Within r2SCAN's bands fitted to HSE06's (with spin-orbit coupling), 1T-HfSe2 in P-3m1 (temperature: 600, bands: hse06, carriers: holes, doping: 19) is found to have a HSE06+SOC band gap of the bands used of 0.96 eV.

Within r2SCAN's bands fitted to HSE06's (with spin-orbit coupling), BaSiN2 in Cmce is found to have a HSE06+SOC band gap of the bands used of 4.12 eV.